At the HSE06 on r2SCAN geometries level, an extra Zn atom in amorphous SiO2 (charge +2, Fermi level at mid-gap, mean over cells' lowest sites) (remark: not checked against measurements; a learned potential made the glass) shows a solution energy (against a free Zn atom) of 1.14 eV. According to HSE06-D3(BJ), the band of the bend of NH bonded to Hf and Si (one mode per cell) at the reacting site after the step N-H* + HfCl4 → N-HfCl3* + HCl on (101) surface of α-cristobalite SiO2 with 4.9 NH2 groups per nm² (cell area 1.6 nm²) (remark: such values missed their lab check in r2SCAN+rVV10; one of several forms of this termination; the product may have lower forms) has a harmonic wavenumber of 1137 cm-1.